- ScTe3Y (#11): r2SCAN+rVV10 valence-band separation E_v1 − E_v2 0.03 eV
- Al9Ca2Ni3 (#63): r²SCAN ε_2^inter(3 eV) 21, ε_2^inter(5 eV) 7.0
- CrLi2Se4U (#10): r²SCAN E_form -1.31 eV atom⁻¹
- Cl3HK4 (#65): r2SCAN+rVV10 shortest K–H distance 2.98 Å, shortest K–Cl distance 3.07 Å
- PuOCl2 (Immm): r2SCAN+rVV10 μ_0M 0.50 T
- PoZr (#194): r²SCAN N(E_F) 0.33 per eV per atom
- Ba2AuIn4Ga3 (P-4m2): r²SCAN E_form -0.52 eV atom⁻¹
- ClKO2S (#4): r2SCAN shifted to the HSE06 gap refractive index at 589 nm in a direction 31° from the a axis 1.54, 589 nm refractive index for polarization 11° off the c-axis 1.74, n_b(589 nm) 1.80
- Ba2CuH6O6 (#14): r2SCAN+U number of 5p electrons per barium atom in filled states 5.9, VBM-referenced center of mass of the occupied Ba 5p partial DOS -10.71 eV, number of 3d electrons per copper atom in filled states 9.2, VBM-referenced center of mass of the occupied Cu 3d partial DOS -3.18 eV, number of 2p electrons per oxygen atom in filled states 5.2, VBM-referenced center of mass of the occupied O 2p partial DOS -2.69 eV
- Na2Po5 (C2/m): r2SCAN+rVV10 worst-axis ρ_0λ 71.0 ×10⁻¹⁶ Ω m²
- C5H9N2O8Sm (#20): r2SCAN+rVV10 average Bader volume per N atom 17.8 Å³, average Bader volume per H atom 4.7 Å³, average Bader volume per Sm atom 14.7 Å³, average Bader volume per C atom 6.5 Å³, average Bader volume per O atom 15.8 Å³
- HfLaN2 (#166): r²SCAN elastic constant C11 344 GPa, elastic constant C12 86.9 GPa, elastic constant C13 132 GPa, elastic constant C33 369 GPa, elastic constant C44 133 GPa, elastic constant C14 10.2 GPa
- BFeO4Pb (#62): r2SCAN+U mean Bader effective charge Q_B of Pb 1.39 e, mean Bader effective charge Q_B of Fe 1.96 e, mean Bader effective charge Q_B of B 2.40 e, mean Bader effective charge Q_B of O -1.44 e
- Rb4Hg3F10 (I4/mmm): r²SCAN average Bader volume per Rb atom 27.1 Å³, average Bader volume per Hg atom 17.4 Å³, average Bader volume per F atom 16.5 Å³
- Br6PbSe (#148): r2SCAN+rVV10 hole effective mass in the ab plane 0.40 m₀, hole mass parallel to the c-axis 0.34 m₀
- ThZn2 (P6/mmm): r²SCAN total DOS at the Fermi energy calculated with SOC 0.93 per eV per atom